First-principles data

DFT-HSE06 predicts that a neutral Be-on-Zn antisite in MgBeZnTe3 (P3m1) (24-atom cell) has a computed largest spacing between adjacent energy levels near the Fermi level of 2.789 eV and a computed occupied-unoccupied gap of 2.789 eV.
PET-OMat-S (machine-learned potential) predicts that the (10-10) surface of ScAuIn (P63/mmc) (12.4 Å film) has an E_surf of 1.12 J/m^2.
DFT-r2SCAN predicts that neutral silicon on the magnesium site in LaMg₂Si₂ (P4/mmm, tetragonal) (supercell size: 40 atoms) has an average outward relaxation of the first-neighbor shell around the defect of -0.025 Å and a largest displacement magnitude among host-lattice atoms of 0.090 Å.
PET-OMat-S (machine-learned potential) predicts that TiWCo4Ru2Al4 (Pmm2) has a bulk modulus of 194 GPa.